First-principles data

W8AlB3 (P422, #89) by HSE (remark: doubtful: the cell and its end members may not have kept one structure) => energy of mixing from W2B and W2Al in the I4/mcm structure 46.17 meV/atom